Computed values

InMg2O6Sb (R3); DFT (PBEsol); shear modulus (Hill average): 80.14 GPa; Young's modulus (Hill average): 205.3 GPa; elastic constant C11: 276.0 GPa; elastic constant C12: 115.2 GPa
AsPtSb (001) (P213), t_film = 15.6 Å; WC (remark: doubtful: it includes the strain energy of another functional's geometry); surface energy: 1.0 J/m²
romarchite (OSn), lead-for-tin substitution (PbSn), site fraction 1/16; hybrid DFT (HSE06); density of states within about 0.4 eV of the Fermi level: 0.019 states/eV per atom
Ge2Hf (100) (Cmcm), t_film = 3.8 Å; hybrid DFT (HSE06); work function: 4.4 eV